Simulation summary

When TbMn2Si2 (I4/mmm) is calculated with DFT-r2SCAN, the worst-axis resistivity scaling figure of merit ρ_0 × λ is 34.2 ×10⁻¹⁶ Ω m².

When Dy2OsB6 (Pbam) is calculated with DFT-r2SCAN, the worst-axis resistivity scaling figure of merit ρ_0 × λ is 124 ×10⁻¹⁶ Ω m².